Calculated properties

crystal; space group; system; theory; remark; result
Sc3Co2Si4; C2/m; (010) surface, 5.8 Å film; DFT-LDA; -; DOS within ~0.2 eV of EF 0.880 states/eV per atom
monoclinic indium sulfide (In5S7); C2/m, No. 12; (110) face, film 3.6 angstroms in thickness; DFT (PBEsol); -; DOS within ~0.2 eV of EF 0.385 states/eV per atom
rhombohedral intermetallic Ba2SrZn2Ga2 (11-20); R-3m, No. 166; film 11.2 angstroms in thickness; optB88-vdW; -; DOS within ~0.2 eV of EF 0.842 states/eV per atom
trigonal lanthanum zirconium nickel germanide (LaZrNi2Ge2); P-3m1, No. 164; -; r²SCAN+rVV10; -; DOS within ~0.2 eV of EF 0.513 states/eV per atom
hexagonal intermetallic Sr2LaAg6 (10-10); P6/mmm, No. 191; film 14.2 angstroms in thickness; HSE06 hybrid DFT; -; DOS within ~0.2 eV of EF 0.440 states/eV per atom
intermetallic Ca2AgIn; -; film, in (100) orientation,, ~10 Å thick ({110} of the parent cubic lattice); DFT (PBEsol); doubtful; DOS within ~0.2 eV of EF 0.706 states/eV per atom
RhO2; Pa-3; (001) surface, 14.4 Å film; HSE06 hybrid DFT; -; DOS within ~0.2 eV of EF 0.587 states/eV per atom
hexagonal intermetallic Ni5Al (10-10); P-62m, No. 189; film 11.2 angstroms in thickness; HSE06 hybrid DFT; -; "DOS within ~0.2 eV of EF 0.261 states/eV per atom; spin polarisation near the Fermi level -14.16 %; largest atomic spin magnetic moment 0.908 μB"
tetragonal intermetallic PdIn4 (001); P4/nbm, No. 125; film 5.8 angstroms in thickness; r2SCAN meta-GGA; -; DOS within ~0.2 eV of EF 0.546 states/eV per atom
Hf3Zn2; P4/mmm; (110) surface, 9.1 Å film; HSE06 hybrid DFT; -; DOS within ~0.2 eV of EF 0.672 states/eV per atom
Rh3In4; R-3m; (0001) surface, 7.2 Å film; vdW-DF-cx; -; DOS within ~0.2 eV of EF 0.601 states/eV per atom
orthorhombic intermetallic ScTiNi (001); Pnma, No. 62; film 14.7 angstroms in thickness; HISS; -; DOS within ~0.2 eV of EF 0.487 states/eV per atom
rhombohedral intermetallic RuIr4 (10-11); R-3m, No. 166; film 4.7 angstroms in thickness; DFT-LDA; -; DOS within ~0.2 eV of EF 1.461 states/eV per atom
L21 CuNi2Sb (110); -; film 4.2 angstroms in thickness; HSE12s+SOC; -; DOS within ~0.2 eV of EF 0.531 states/eV per atom
rhombohedral scandium zinc silicide (Sc4Zn3Si); R-3m, No. 166; (10-10) face, film 4.0 angstroms in thickness; r2SCAN meta-GGA; -; DOS within ~0.2 eV of EF 0.847 states/eV per atom
Nb2W2Mo; Fmm2; (010) surface, 4.5 Å film; HSE06 hybrid DFT; -; DOS within ~0.2 eV of EF 0.832 states/eV per atom
rhombohedral intermetallic MgLaSc2Pd4; R-3m, No. 166; -; r²SCAN+D3(BJ)-ATM; -; DOS within ~0.2 eV of EF 0.651 states/eV per atom
Pt5Al; C2/m; (100) surface, 5.7 Å film; r2SCAN meta-GGA; -; DOS within ~0.2 eV of EF 0.739 states/eV per atom
Au2Cu; I4/mmm; (001) surface, 16.5 Å film; DFT (PBEsol); -; DOS within ~0.2 eV of EF 0.274 states/eV per atom
monoclinic manganese aluminum boride (MnAlB); C2/m, No. 12; (010) face, film 5.8 angstroms in thickness; r²SCAN+rVV10; -; "DOS within ~0.2 eV of EF 0.299 states/eV per atom; spin polarisation near the Fermi level -67.65 %; largest atomic spin magnetic moment 3.050 μB"
rhombohedral scandium copper phosphide (ScCu4P2); R-3m, No. 166; -; r²SCAN+rVV10; -; DOS within ~0.2 eV of EF 0.171 states/eV per atom
tetragonal intermetallic Ti5Co4Cu; P4/mmm, No. 123; -; r2SCAN meta-GGA; -; "DOS within ~0.2 eV of EF 0.643 states/eV per atom; spin polarisation near the Fermi level 41.78 %; largest atomic spin magnetic moment 1.453 μB"
tetragonal intermetallic MgGa2Al2 (100); I4/mmm, No. 139; film 8.2 angstroms in thickness; HISS; doubtful; DOS within ~0.2 eV of EF 0.289 states/eV per atom
rhombohedral intermetallic ScPt3Ga3 (0001); R-3, No. 148; film 11.7 angstroms in thickness; HSE06 hybrid DFT; -; DOS within ~0.2 eV of EF 0.237 states/eV per atom